Simulation summary

Within rev-vdW-DF2, the band of the rock of CH3 bonded to N (the highest in wavenumber of 3 such; one mode per cell) at the reacting site before the step NMe2* → NMe* + CH3* (earlier: NMe2 is adsorbed alone) on clean (0001) surface of ruthenium (simulation cell of 1.0 nm²) (remark: not checked against measurements) is found to have an infrared intensity (per cell, field normal to the surface) of 3.5 km/mol.
Within PBEsol on HSE06 geometries, Zr-site W in monoclinic ZrO2 (charge +1, spin 1/2, about C1 symmetry, nucleus: Zr with 7 O at 2.04 to 2.27 Å, 3.33 Å from the atom with the most spin) (remark: hardly checked against measurements for such a metal; the isotropic part lacks core polarization) is found to have an axial ⁹¹Zr hyperfine coupling b (A∥ = a + 2b) of -0.63 MHz.
An O atom (bonded to 1 Ga and 2 Zn; 3.33 Å from the defect) at an O vacancy with one H 2.1 Å away (charge -1; as H on metal; the missing O was bonded to 1 In, 1 Ga and 1 Zn; the metals nearest to the vacant site are Zn at 1.5 Å, Ga at 1.6 Å, In at 2.4 Å, Ga at 3.1 Å and Zn at 3.3 Å) in amorphous 1:3:2 indium-gallium-zinc oxide was studied in r²SCAN (remark: not checked against measurements; a learned potential made the glass; the structure isn't a minimum in HSE06; metals trap two of the electrons, and in HSE06 such forms are almost never as stable as charge +1; without the cell's charged background, about 0.2 eV higher per unit of positive charge; with the core hole its sign may differ), where its initial-state O 1s binding-energy shift (relative to its element's mean in the defect-free film) equals -0.54 eV and its initial-state O 1s binding-energy shift (relative to the same atom without the defect) equals -0.27 eV.
the aqueous conversion of [WO3(C6H5O3)(OH)]²⁻ (distorted octahedral, singlet, ligand bound by 1 carbonyl O and 1 phenolic O) to [WO2(C6H5O3)(OH)3]²⁻ (octahedral, singlet, ligand bound by 1 phenolic O) (balanced by liquid water; ligand, in any protonation state: maltolate) was studied in LC-ωPBE-D3(BJ)/SMD//B3LYP-D4 with no outer waters (remark: not checked against measurements), where its standard Gibbs energy change at 25 °C equals 23.7 kJ/mol.
An Ar interstitial defect in YAG (Y3Al5O12) was studied in DD-RSH-CAM (remark: the guest may have taken a host atom's site; this charge state isn't settled), where its distance from the Ar atom to its nearest neighbour, Al (charge +3) equals 2.54 Å and its distance from the Ar atom to its nearest neighbour, Al (charge +2) equals 2.52 Å.
The reaction O-H* + O-SiI3* → (O)2SiI2* + HI (later ligand exchange; following O-H* + SiI4 → O-SiI3* + HI; the grafted Si is bonded to one O of the surface) on amorphous SiO2 with 4.1 OH per nm² (1.45 nm² cell) was studied in transition-state theory on rev-vdW-DF2//r²SCAN+rVV10 (remark: r2SCAN+rVV10 missed its lab check on barriers; one patch of a glass that a learned potential made), where its log10 of the rate constant of crossing the barrier in s⁻¹ (100 °C) equals -5.2, its log10 of the rate constant of crossing the barrier in s⁻¹ (200 °C) equals -1.7, its log10 of the rate constant of crossing the barrier in s⁻¹ (300 °C) equals 0.6 and its log10 of the rate constant of crossing the barrier in s⁻¹ (400 °C) equals 2.2.
An O atom (neighbours Zn at 1.96 Å (which has 4 O), In at 2.06 Å (5 O), In at 2.10 Å (5 O); 2.63 Å from the defect) at an O vacancy (charge 0; the missing O was bonded to 2 Ga and 1 Zn; nearest metals Ga at 1.5 Å, Zn at 1.8 Å, In at 2.5 Å, Ga at 3.0 Å and Zn at 3.2 Å) in amorphous 2:3:1 indium-gallium-zinc oxide (1 eV line broadening, absolute energy scale set by the measured peak of ZnO) was studied in r²SCAN with half a core hole (remark: not checked against measurements; a learned potential made the glass), where its peak cross-section of the O K-edge absorption (1st of 3 peaks) equals 1.00 Mb, its peak cross-section of the O K-edge absorption (2nd of 3 peaks) equals 0.83 Mb and its peak cross-section of the O K-edge absorption (3rd of 3 peaks) equals 0.80 Mb.
Interstitial Mo diffusion in GaN (path: the lowest for long-range travel within one plane, charge +3) was studied in r²SCAN (remark: a change of spin could lower the barrier; not checked against measurements), where its migration barrier equals 1.82 eV and its migration volume (positive if pressure raises the barrier) equals 3.6 Å³.
The reaction Si-O + HBr → Si-Br + H-O of one molecule with one Si-O bond in OH-containing amorphous SiO2 (OH/Si molar ratio 1/6, cell composition Si36O75H6) (attack at the Si of one SiO4 unit, 1.59 Å bond taken as typical, leaving O shared by 2 Si with a bridging angle of 172°) was studied in transition-state theory on r²SCAN+rVV10 (remark: not checked against measurements; the glass is a bond-switching model; rough, as the saddle's unstable mode wasn't resolved; the attacked bond doesn't fully break; no tunnelling or back reaction), where its log10 of the prefactor in s⁻¹ (including the zero-point term, 900 °C) equals 11.9.
Within r²SCAN+rVV10, the band of the Si-O stretch of O bonded to Hf and Si (one mode per cell) at the reacting site after the step O-H* + SiMe3(NMe2) → O-SiMe3* + HNMe2 on amorphous HfO2 slab bearing 6.7 OH per square nanometer of surface (simulation cell of 1.2 nm²) (remark: not checked against measurements; one small patch, and a learned potential made the glass; the product may have lower forms) is found to have an infrared intensity (per cell, field normal to the surface) of 240 km/mol.
Ga-site Cu in GaP (charge -1, spin 1/2, about C1 symmetry, nucleus: Ga with 4 P at 2.34 to 2.37 Å, 3.87 Å from the atom with the most spin) was studied in PBEsol on HSE06 geometries, where its net spin on the atom (in its Voronoi cell) equals 0.002 electrons.
the gas-phase abstraction Rh(MeCp)(chd) + OH → Rh(cyclo[CH2CHCHCHCHCH])(MeCp) + H2O (chd: 1,3-cyclohexadiene) was studied in r²SCAN-D4//ωB97X-D3(BJ) (remark: the same calculation in ωB97M-V missed its lab check on transition metals' reaction enthalpies), where its reaction enthalpy at 298 K equals -143.9 kJ/mol.
A Zn atom (neighbours O at 1.94, 2.02, 2.03 and 2.15 Å; nearest metal Zn at 2.84 Å; 2.38 Å from the defect) at interstitial H (charge +1; as a hydroxyl; nearest metals Zn at 2.2 Å, Zn at 2.4 Å, Zn at 2.6 Å, Zn at 2.7 Å and In at 2.8 Å) in amorphous InZnO_x (In/Zn = 1/5) was studied in r²SCAN (remark: not checked against measurements; a learned potential made the glass; without the cell's charged background, about 0.2 eV higher per unit of positive charge; with the core hole its sign may differ), where its initial-state Zn 1s binding-energy shift (relative to its element's mean in the defect-free film) equals 0.36 eV and its initial-state Zn 1s binding-energy shift (relative to the same atom without the defect) equals 0.21 eV.
H/MgO(100) (single adatom, bare surface) was studied in HSE06+D3(BJ)//r²SCAN+rVV10 (remark: not checked against measurements), where its adsorption energy from the free atom (negative if bound) equals -0.528 eV.
Within r²SCAN, Y-site Al paired with O-site F in cubic Y2O3 (Ia-3) (defect charge 0, C1 point symmetry) is found to have a mean distance from Al to 4 O neighbours (for the defect's Al) of 1.849 Å, a mean distance from F to 2 Y neighbours (for the defect's F) of 2.269 Å and a net spin moment of 1 μB.
Interstitial Fe in rutile SnO2 (P42/mnm) (charge +2, 4 unpaired electrons) was studied in HSE, where its distance from Fe to O (the 2 nearest O) equals 1.91 Å, its stretching force constant between Fe and O (the 2 nearest O) equals 12.3 eV/Å², its distance from Fe to O (the 3rd to 6th nearest O) equals 2.21 Å and its stretching force constant between Fe and O (the 3rd to 6th nearest O) equals 2.0 eV/Å².
Within r²SCAN+rVV10, a single Al adatom at a B step (with a triangular microfacet) of Zn(0001) (remark: this method missed its lab check on barriers; the adatom is metastable, as it's lower once it enters or rearranges the surface; the saddle is unconfirmed) is found to have a barrier for descending the step by a hop, from its upper edge of 0.312 eV.
a short-circuited Pt(110)/ZrO2(100)/Pt(110) capacitor with a tetragonal (P42/nmc) film (8 cation planes thick, polar-phase lattice imposed, pseudocubic Miller indices, fourfold axis in the interface plane along the polar phase's long axis, fcc platinum strained to the film, atomically sharp single-domain model) was studied in LDA on r²SCAN+rVV10 geometries (remark: not checked against measurements; the electrode is strained by up to 5.3%; an electrode reconstructed), where its out-of-plane electric field in the film (magnitude) equals 0.2 MV/cm.
The band of the antisymmetric N-H stretch of weakly hydrogen-bonded NH2 bonded to Hf and Si (the higher in wavenumber of 2 such; one mode per cell) at the reacting site after the step N-H* + N-HfCl3* → (N)2HfCl2* + HCl (earlier: HfCl4 binds at N-H and loses Cl as HCl) on (0001)-oriented β-Si3N4 with 6.0 NH2 and 6.0 NH surface species per nm² (simulation cell of 1.5 nm²) was studied in rev-vdW-DF2 (remark: such values missed their lab check in r2SCAN+rVV10; the product may have lower forms), where its harmonic wavenumber equals 3434 cm-1.
Within HSE, Al-site Hf paired with Al-site Zr in sapphire (Al2O3) (charge +1, spin 1/2, about C3 symmetry, nucleus: Zr with 6 O at 2.02 to 2.18 Å, part of the defect and with the most spin) (remark: hardly checked against measurements for such a metal; much of the isotropic part may be the PAW potential's error; the isotropic part is numerically unsure by about 3 MHz; the orbital term is left out, and may be large; the isotropic part lacks core polarization) is found to have an isotropic ⁹¹Zr hyperfine coupling a of 27.7 MHz.
Within r²SCAN, Mo_Si at the C-core 90° Shockley partial in the basal plane of SiC (P63mc) (4H polytype, Burgers vector 1/3⟨1-100⟩, line along ⟨11-20⟩, glide plane (0001), core structure: glide set, with the single-period reconstruction, one defect per 12.3 Å of line) is found to have a distance from Mo to its nearest atom (at the core, charge 0) of 1.82 Å, a Löwdin charge of Mo (at the core, charge 0) of 1.05 e, a distance of its best site from the core's centre (charge 0) of 1.3 Å and an excess Voronoi volume of its best site in the clean core (charge 0) of 2.7 %.
the reaction Mo((CH3)3CN)2(N(CH3)2)2* → Mo((CH3)3CN)2(CH3NCH2)(N(CH3)2)* + H* on Mo(321) precovered with 7.8 H per nm² (1.67 nm² cell) was studied in rev-vdW-DF2, where its C-H distance in the transition state (breaking bond) equals 1.62 Å, its magnitude of the transition state's imaginary frequency (rigid slab) equals 913 cm-1, its net Bader charge on the adsorbate in the transition state equals -1.71 e and its zero-point correction to the forward barrier equals -0.18 eV.
Within LAK ΔSCF on r²SCAN geometries, an Al atom (bonded to 5 O at 1.81 to 1.95 Å; bonded to the added O; 3.0 Å into the amorphous Al2O3 from the electrode's outer plane) at interstitial O (1.3 Å outside the electrode's outer plane) in a stack of W(110)/amorphous Al2O3/W(110) with an excess of 6.2 O atoms nm⁻² (remark: atoms' shifts narrowly missed their lab check; one small model of the interface; the stack has a lower, rebuilt form; the oxide's binding energies are probably too high) is found to have a core-level Al 2p binding energy (from the Fermi level, calibrated to one measured line) of 75.54 eV.
gaseous Cr(CO)4(NMe3) (name: tetracarbonyl(trimethylamine)chromium) was studied in B2GP-PLYP-D3(BJ)//ωB97X-D3(BJ) (remark: not checked against measurements; spin-contaminated), where its vertical electron affinity equals 0.76 eV, its adiabatic electron affinity equals 0.82 eV and its anion vertical detachment energy equals 1.22 eV.